Simulation summary

SCAN predicts that HfPdSi (Pnma) (remark: doubtful: it includes the strain energy of another functional's geometry) has a ΔE$_f$ of -1.01 eV atom⁻¹.